DFT results

AlN(0001) with 0.75 F per top-layer Al atom, surface Al atom (bonded to 3 N; 2.1 Å below the adsorbate-free surface's top heavy atom) beside intact adsorbed AlMe3, adsorbate coverage of 1.00 per nm²
functional: r2SCAN on r2SCAN+rVV10 geometries
remark: the slab has an unscreened polarization field; a bond of the surface opens
Bader charge of Al (ground state): 2.38 e
Bader charge of Al (with the core hole, counting its charge): 2.59 e

pristine aluminum (111) substrate, surface Al atom (bonded to 9 Al, and to C of the adsorbate; 0.1 Å above the adsorbate-free surface's top heavy atom; one of 2 alike) beside the adsorbed product of the step W(CO)5* → W(CO)4* + CO* (earlier: W(CO)6 dissociates at its bond to CO), adsorbate coverage of 0.91 per nm²
functional: r2SCAN on r2SCAN+rVV10 geometries
remark: the product may have lower forms
Bader charge of Al (ground state): 0.56 e
Bader charge of Al (with the core hole, counting its charge): -0.79 e
range of the initial-state Al 2p3/2 shifts over the like atoms (highest less lowest): 0.09 eV